Simulation summary

We ran PBE+U on AgVAs2O7 (space group P-1) and found that its maximum spin magnetic moment on a single atom is 1.900 μ_B.
In the lab, unstrained FeF2 (P42/mnm) shows an ordered moment of 4 μB (for Fe, 23 K). We ran DFT-PBEsol on rutile FeF2 (space group No. 136) (-1% biaxial strain parallel to (001)) and found that its maximum spin magnetic moment on a single atom is 3.440 μ_B.
We ran DFT-PBE on a sheet of Fe2SeTe and found that its maximum spin magnetic moment on a single atom is 1.769 μ_B.
We ran HSEsol on MgCuO2 (space group No. 187) and found that its maximum spin magnetic moment on a single atom is 0.772 μ_B.